First-principles data

oxygen vacancy in low-density amorphous InGaZnO4 (5.24 g/cm³), 168-atom supercell, sample 3 by HSE06 (relaxed in HSE06) + transition-state theory with r2SCAN prefactors (remark: a learned potential made the glass; not checked against measurements; corrected for the glass's own relaxation) => log10 diffusion coefficient (cm²/s) of the defect with charge +2 at T = 100 °C -23.5, log10 diffusion coefficient (cm²/s) of the defect with charge +2 at T = 200 °C -18.3, log10 diffusion coefficient (cm²/s) of the defect with charge +2 at T = 300 °C -14.9, log10 diffusion coefficient (cm²/s) of the defect with charge +2 at T = 400 °C -12.6
dried amorphous SiO2, with strained, exposed Si and 1.4 free OH per nm², C atom (bonded to 3 H and C) of intact adsorbed HexSH, coverage 0.69 per nm² by r2SCAN+rVV10 (remark: one small patch, and a learned potential made the glass; the surface is metastable, as it has a lower form) => C–H bond length 1.09 angstrom, r(C-C) 1.52 angstrom, height along the surface normal, measured from the adsorbate-free slab's topmost heavy atom -0.5 angstrom